Calculated properties

- tetragonal tin(IV) oxide in P42/mnm, rutile-type, (001)[010] shear, all other stress components relaxed: r2SCAN (remark: this method missed its lab check) ideal shear strength (first peak of the true stress) 25.8 GPa, ratio of the ideal strength to the shear modulus 0.260
- hexagonal indium mononitride in P63mc, wurtzite-type, sheared along [-12-10] on (10-10) with the remaining stresses relaxed to zero: RPBE (remark: the same calculation in r2SCAN missed its lab check) ideal shear strength (first peak of the true stress) 8.95 GPa
- LiF in Fm-3m, in shear on (110) along [1-10], other stresses relaxed: PBEsol (remark: the same calculation in r2SCAN missed its lab check; in r2SCAN an instability sets in before the peak) ideal shear strength (first peak of the true stress) 5.97 GPa
- cubic cadmium monosulfide in F-43m, shear plane (111), shear direction [1-10], remaining stresses zero: r2SCAN (remark: this method missed its lab check) ideal shear strength (first peak of the true stress) 2.29 GPa, ratio of the ideal strength to the shear modulus 0.193
- hexagonal titanium disilicide in P6222, C40 phase, pure shear stress on the (0001) plane in the [-12-10] direction: RPBE (remark: the same calculation in r2SCAN missed its lab check; in r2SCAN an instability sets in before the peak) ideal shear strength (first peak of the true stress) 15.1 GPa
- hexagonal moly disilicide in P6222, C40 phase, pure shear stress on the (0001) plane in the [-12-10] direction: r2SCAN (remark: this method missed its lab check; treated as a metal, though r2SCAN gives it a small gap) ideal shear strength (first peak of the true stress) 26.8 GPa, ratio of the ideal strength to the shear modulus 0.171